Formula & Space group & Functional & Remark & Result \\
\hline
Fe3DyB2 & #191 & PBEsol & doubtful & density of states within about 0.2 eV of the Fermi level 1.434 states/eV per atom \\
InAlO$_{3}$ & No. 161 & PBEsol+D3 & - & calculated smallest direct gap 2.396 eV \\
Ti$_{4}$CoPd & No. 123 & MACE-MPA-0 (machine-learned potential) & without LO-TO splitting & highest zone-center phonon 317 cm-1 \\
Hf$_{2}$VNiSi$_{4}$ & No. 25 & r2SCAN & - & formation energy -0.34 eV/atom \\